Compound & Symmetry & System & Method & Remark & Result \\
\hline
monoclinic zirconia & P2$_{1}$/c, monoclinic & carbon-hydrogen pair (C$_{O}$–H$_{i}$), charge +3, on the O site with 3 Zr at 2.05 to 2.16 Å, atom: Zr with 6 O at 2.09 to 2.17 Å and 1 C at 2.24 Å, 2.2 Å from the defect & r²SCAN ΔSCF & such values missed their lab check, which had only other elements & core-level Zr 3d binding-energy shift (relative to the perfect crystal) -0.10 eV; initial-state part of the Zr 3d shift (relative to the perfect crystal) 0.04 eV; final-state (screening) part of the Zr 3d shift (relative to the perfect crystal) -0.14 eV \\
crystalline germanium (Fd-3m) with 6.8×10²⁰ cm⁻³ of cadmium impurities occupying 1.56% of the lattice sites & - & periodic array of neutral dopants, at the undoped r2SCAN lattice, no spin-orbit coupling, conduction band edge taken at L & TASK on r²SCAN geometries & not checked against measurements & number of free holes per dopant 2 \\
clean (111) surface of copper & - & adsorbed product of the step BCl3 → BCl2* + Cl*, coverage 1.14 per nm² & r²SCAN on r²SCAN+rVV10 geometries & the product may have lower forms & work function with the adsorbate 4.99 eV \\
o-hafnium oxide & Pca2$_{1}$, orthorhombic & strontium-strontium pair (SrHf–SrHf), charge 0, spin 1, about C1 symmetry, nucleus: Sr with 8 O at 2.31 to 3.09 Å, part of the defect, 3.35 Å from the atom with the most spin & DD-PBE0 on HSE06 geometries & the electron may be partly the host's own & quadrupole coupling eQVzz/h of ⁸⁷Sr -56.8 MHz; net spin on the atom (in its Voronoi cell) 0.000 electrons \\
cubic indium oxide & - & carbon-tin pair (CO–SnIn), charge 0, spin 1/2, on the In site with 6 O at a mean 2.18 Å, about C1 symmetry, nucleus: O with 4 In at 2.12 to 2.32 Å, 2.98 Å from the atom with the most spin & HSE06 & - & principal ¹⁷O hyperfine value (smallest in size) -11.0 MHz; principal ¹⁷O hyperfine value (middle in size) -11.9 MHz; principal ¹⁷O hyperfine value (largest in size) -36.2 MHz; core-polarization part of the isotropic ¹⁷O hyperfine coupling 6.41 MHz \\
LaAlO$_{3}$ (amorphous) & - & reaction La-O + CH3OH → La-OCH3 + H-O of one molecule with one La-O bond, at one 2.68 Å bond picked as typical, with the attacked La bonded to 6 O, and the leaving O to 1 Al and 3 La at angles of 92°, 100° and 141° to the bond & r²SCAN+rVV10 & this method missed its lab check on reaction energies; a learned potential made the glass; other bonds change too; the search is unsure in glasses with a metal; the attacked bond doesn't fully break & reaction energy (from the free gas and the empty glass, negative if favourable) 1.54 eV \\
ordered Hf$_{0.5}$Zr$_{0.5}$O$_{2}$ & Pc, monoclinic & magnesium-strontium pair (MgHf–SrHf), polar orthorhombic phase, Hf and Zr in alternate (001) planes, charge 0, atom: O with 1 O at 1.51 Å, 1 Mg at 1.99 Å, 1 Zr at 2.23 Å and 1 Sr at 2.90 Å, 2.0 Å from the defect & r²SCAN ΔSCF & such values missed their lab check & core-level O 1s binding-energy shift (relative to the same site in the perfect crystal) 2.30 eV; core-level O 1s binding-energy shift (relative to the mean over O's sites in the perfect crystal) 2.08 eV; initial-state part of the O 1s shift (relative to the same site in the perfect crystal) 2.12 eV; final-state (screening) part of the O 1s shift (relative to the same site in the perfect crystal) 0.18 eV \\
single aluminum adatom on aluminum (111) with gallium on a quarter of the top-layer lattice sites & - & - & r²SCAN+rVV10 & the added element's arrangement is assumed & energy change on exchange with a surface atom -0.483 eV \\
HfF$_{4}$ (100) & - & ligand transfer F* + SnCl4 → Cl* + SnFCl3, which hands Cl to a top Hf atom (originally bonded to 6 F), 1.52 nm² cell & RPBE//r²SCAN+rVV10 & not checked against measurements & adsorption energy before reaction (negative if bound) 0.63 eV; reaction energy (from the separated reactants to the separated products) 0.65 eV; reaction energy (from the separated reactants to the adsorbed products, before desorption) 1.03 eV; desorption energy of the gaseous product -0.38 eV \\
Ni$_{2}$Al$_{3}$ & P-3m1, trigonal & vacancy-mediated scandium diffusion, on Al's site, paired with a vacancy of Al & RPBE on r²SCAN geometries & not checked against measurements; an upper bound; activation energies built on it missed their lab check & migration barrier (within the (001) plane) 1.24 eV; upper bound on the migration barrier (in all three dimensions) 1.55 eV; top of the highest hop in which the guest moves (above the lowest guest-vacancy pair) 0.21 eV \\
Ir(111), with a quarter layer of O in fcc hollows (2×2), after adsorbing 15.7 F per nm² & - & removal of one surface atom as IrF3(g), 1.02 nm² cell & rev-vdW-DF2//r²SCAN+rVV10 & not checked against measurements; a rebuilt layer, which a real surface needn't reach; an upper bound & removal energy (at the easiest site found, with any ligands taken from the surface) 3.82 eV \\
amorphous InGaO_x (In/Ga = 2/1) & - & O atom (bonded to 4 In; 3.49 Å from the defect) at interstitial H (charge -1; as a hydroxyl; nearest metals In at 2.5 Å, In at 2.6 Å, In at 2.7 Å, Ga at 2.8 Å and Ga at 3.1 Å) & HSE06 on r²SCAN geometries & such values missed their lab check; a learned potential made the glass; metals trap two of the electrons, and in HSE06 such forms are almost never as stable as charge +1; includes a lasting rearrangement of the glass & quadrupole coupling C_Q of ¹⁷O -2.41 MHz \\
Si(110):F (1 F per top Si) & - & etch step (*Si)(*SiF)SiF2 + HCl(g) → (*Si)SiClF2 + *SiHF (HCl breaking the Si-Si chain bond; once the site has reacted with 1 F2), 1.25 nm² cell & rev-vdW-DF2//r²SCAN+rVV10 & r2SCAN+rVV10 missed its lab check on barriers & activation barrier (from the adsorbed state) 1.56 eV; transition-state energy (relative to the separated reactants) 1.33 eV; reverse barrier 1.60 eV; overall barrier (largest rise from any state to a later one) 1.56 eV \\
θ-CuAl$_{2}$ (112)[1-10] STGB containing Ru substituted for Al & - & 1.21 solute atoms per nm² & PBEsol & not checked against measurements; may include another fault beside the boundary; a lower structure may exist; a lower, rearranged form isn't counted & segregation energy from the same sort of site in bulk CuAl2 (negative if bound) (most stable site) -1.12 eV \\
2H-molybdenum disulfide & - & fluorine-for-sulfur substitution (FS), net spin 0 μB at charge +1 and 1 μB at charge 0 & HSE06 & such energies were too low in their lab check & vertical emission energy if radiative (electron capture at charge +1) 0.48 eV; vertical photoionization energy (electron release from charge 0) 1.23 eV; vertical emission energy if radiative (hole capture at charge 0) 0.11 eV; vertical photoionization energy (hole release from charge +1) 0.85 eV \\
clean InP(110) & - & etch step COF2(g) → COF (on 1 P) + F (on 1 In) (COF2 breaking its C-F bond), 1.47 nm² cell & ωB97M-V//r²SCAN+rVV10 & not checked against measurements; the path starts from an adduct; the saddle covers only a later part of the step; the saddle covers only part of the step & reverse barrier 0.55 eV \\